First-principles data

According to r2SCAN with hybrid band edges, a-Sc₀.₉Al₀.₁O₁.₅ in contact with Si (remark: a learned potential made the glass; this method failed its lab check) has a conduction band offset (Sc₀.₉Al₀.₁O₁.₅ minus Si) of 1.549 eV and a valence band offset (barrier for holes from Si into Sc₀.₉Al₀.₁O₁.₅) of 3.294 eV. At the r2SCAN+rVV10 with HSE06 band edges level, MnIr (110) on top of InSe (0001) (P6̄m2) (remark: this method failed a lab check: a barrier's change between two metals on one substrate) shows an n-type barrier height of 0.07 eV and a p-type barrier height of 1.03 eV. At the HSE06 + spin-orbit coupling level, MgS0.1875Se0.8125/InP on InP(110) (remark: this method failed a lab check: barrier for electrons) shows an E_c(InP) - E_c(MgS₀.₁₈₇₅Se₀.₈₁₂₅) of -0.759 eV. At the r2SCAN+rVV10 with HSE06 band edges level, P4/nmm ZrSiS(001) on I4mm BaSrTi2O6(110) [perovskite (100)] (remark: this method failed a lab check: a barrier's change between two metals on one substrate) shows an n-type barrier height of 1.01 eV and a p-type barrier height of 2.29 eV. According to r2SCAN+rVV10, the Sb (0001)/ML ZrSe₂ junction has an unrelaxed interfacial cleavage energy of 0.264 J/m^2, an equilibrium interlayer distance d_eq of 3.296 angstrom, a work function Φ of the contact of 4.428 eV and a vacuum-level shift ΔE_vac upon sheet adsorption of 0.709 eV. According to r²SCAN, tellurium replacing germanium or silicon at the interface of CoSi₂(001) on Si₀.₅Ge₀.₅(001) (at a coverage of 1.62 × 10¹⁴ atoms cm⁻²) (remark: the contact is strongly strained; a lone dopant may differ; an idealized interface; this method failed its lab check) has an impurity energy on the Si sublattice in the first atomic plane of CoSi₂, referenced to the principal interfacial site of 0.00 eV, a ΔE (substituting for Si in CoSi₂ atomic layer 2, relative to the main interface site) of 0.37 eV and a site energy when replacing silicon in the interior of CoSi₂, with the main interface site taken as zero of 0.94 eV. At the r²SCAN level, largely disordered PbPd on amorphous Al2O3 with 4.5 O/nm² between them (remark: a learned potential made the glass; this method failed its lab check) shows an effective workfunction Φ_eff of 5.420 eV. According to r2SCAN with hybrid band edges, amorphous Sc0.5Si0.5O1.07N0.46 on AlGaAs2 (remark: a learned potential made the glass; this method failed its lab check) has a conduction band offset (Sc₀.₅Si₀.₅O₁.₀₇N₀.₄₆ minus AlGaAs₂) of 1.538 eV and a valence band offset (barrier for holes from AlGaAs₂ into Sc₀.₅Si₀.₅O₁.₀₇N₀.₄₆) of 2.348 eV. According to r2SCAN+rVV10, InBr (010) covered by TmAu (110) (remark: this method failed a lab check: work of separation) has a W_sep of 1.28 J/m^2. At the r2SCAN+rVV10 level, the PtSSe/MoₓW₁₋ₓTe₂ (x = 0.75) vdW heterojunction shows a binding energy per unit area of 15.77 meV Å⁻², a van der Waals gap of 3.686 angstrom and an interface dipole (ID) of 0.053 eV. At the r2SCAN+rVV10 level, Li₂Te (110) covered by La₂Hf₂O₇ (110) shows a W_sep of 0.63 J/m^2, a shortest interfacial contact distance of 1.83 angstrom and a dipole-induced potential shift at the interface of -0.65 eV. According to r2SCAN+rVV10, YMg (100) covered by MnSb (101̄0) has a W_sep of 2.30 J/m^2, a shortest interfacial contact distance of 2.88 angstrom and a CPD of 1.65 eV. According to HSE06 + spin-orbit coupling, the Hg₀.₅₆₂₅Cd₀.₀₆₂₅Mg₀.₃₇₅Te/CdTe interface on a (110) CdTe substrate has an E_c(CdTe) - E_c(Hg₀.₅₆₂₅Cd₀.₀₆₂₅Mg₀.₃₇₅Te) of 0.349 eV, an E_v(Hg₀.₅₆₂₅Cd₀.₀₆₂₅Mg₀.₃₇₅Te) - E_v(CdTe) of 0.053 eV, a calculated E_g(Hg₀.₅₆₂₅Cd₀.₀₆₂₅Mg₀.₃₇₅Te) of 0.865 eV and a calculated E_g(CdTe) of 1.266 eV. At the r2SCAN+rVV10 level, P6/mmm LaZn5(0001) on Fm-3m HfO2(111) shows a shortest interfacial contact distance of 2.35 angstrom and a dipole-induced potential shift at the interface of 0.33 eV. At the r²SCAN level, Sc_Ti substitutional defect at the interface between Ti₅Si₃(101̄1) and Si(001) (at a coverage of 1.69 × 10¹⁴ atoms cm⁻²) (remark: an idealized interface; this method failed its lab check) shows a ΔSBH for electrons (doped − undoped) of -0.04 eV. At the r2SCAN+rVV10 level, Sc₂Se₃ (111) covered by RuAl (100) (remark: this method failed a lab check: work of separation) shows a W_sep of 2.52 J/m^2. According to r²SCAN, Ni on amorphous HfO2 (remark: a learned potential made the glass) has a Φ_m of the separated electrode of 4.343 eV and a work of separation with slabs frozen at the interface geometry of 2.052 J/m^2. According to a dielectric-dependent hybrid + spin-orbit coupling, β-Al0.5In0.25Ga1.25O3/β-Al1.25In0.5Ga0.25O3 on β-Al1.25In0.5Ga0.25O3(−201) has an E_c(β-Al₁.₂₅In₀.₅Ga₀.₂₅O₃) - E_c(β-Al₀.₅In₀.₂₅Ga₁.₂₅O₃) of 0.400 eV, a calculated E_g(β-Al₀.₅In₀.₂₅Ga₁.₂₅O₃) of 5.117 eV and a calculated E_g(β-Al₁.₂₅In₀.₅Ga₀.₂₅O₃) of 5.589 eV. According to r²SCAN, a ZrOs/3C-SiC (110) Schottky junction has an interfacial energy of 2.18 J/m^2. At the r²SCAN level, P_Si at the NiSi₂(001)/Si(001) interface (at a coverage of 1.69 × 10¹⁴ atoms cm⁻²) (remark: an idealized interface; this method failed its lab check) shows a site energy when replacing silicon in the interior of NiSi₂, with the main interface site taken as zero of 0.66 eV. At the r²SCAN level, WN on β-Ga2O3(001) shows an interfacial energy of 0.45 J/m^2. At the r2SCAN+rVV10 level, FeAs₂ (101) covered by Ba₂ZnN₂ (001) shows a W_sep of 1.33 J/m^2, a shortest interfacial contact distance of 1.94 angstrom and a dipole-induced potential shift at the interface of -4.29 eV. According to r2SCAN with HSE06 band edges, crystalline Ti₃HfC₄ deposited on a-Al₂O₃, with 4.5 O/nm² at the interface (remark: a learned potential made the glass; doubtful) has a p-type barrier height of 4.648 eV. At the r2SCAN+rVV10 level, Ba₃P₄ (100) covered by Cu₃Au (110) (remark: this method failed a lab check: work of separation) shows a W_sep of 1.65 J/m^2. According to r2SCAN+rVV10, CuAlSe₂ (101) covered by ZnSiAs₂ (101), coincidence cell 2 (remark: this method missed its lab check) has an E_v(ZnSiAs₂) - E_v(CuAlSe₂) of 0.55 eV and an E_c(ZnSiAs₂) - E_c(CuAlSe₂) of 0.36 eV. According to r²SCAN, an Er₃Si₅/Si (110) Schottky junction, with S segregation has an interfacial energy of -0.21 J/m^2. At the r2SCAN+rVV10 level, Fm-3m NbC(100) on P42/mnm MgF2(100) (remark: this method failed a lab check: work of separation) shows a W_sep of 0.41 J/m^2. According to r2SCAN+rVV10 with HSE06 band edges, Fm-3m Co2FeGa(111) on P-3m1 La2O2Se(0001) (remark: this method failed a lab check: a barrier's change between two metals on one substrate) has an n-type barrier height of 0.97 eV and a p-type barrier height of 2.29 eV. At the r2SCAN+rVV10 level, ZnSnSb₂ (110) covered by CoSi (110) (remark: this method failed a lab check: work of separation) shows a W_sep of 1.48 J/m^2. At the r2SCAN with HSE06 band edges level, a ZrSi/InGaP₂ (001) Schottky junction (remark: this method failed a lab check: a barrier's change between two contacts on one III–V crystal; this method failed a lab check: a barrier's change between two nitrides or other such compounds on Si or Ge) shows an n-type barrier height of 0.67 eV and a p-type barrier height of 1.07 eV. According to r2SCAN+rVV10 with HSE06 band edges, trigonal GeO₂ (101̄1) covered by GeSe (100) has an E_v(GeSe) - E_v(GeO₂) of 3.40 eV and an E_c(GeSe) - E_c(GeO₂) of -0.70 eV. At the r2SCAN+rVV10 level, the Ta (110)/ML WS₂ junction shows an unrelaxed interfacial cleavage energy of 1.647 J/m^2, an equilibrium interlayer distance d_eq of 2.408 angstrom, a work function Φ of the contact of 4.923 eV and a vacuum-level shift ΔE_vac upon sheet adsorption of -0.289 eV.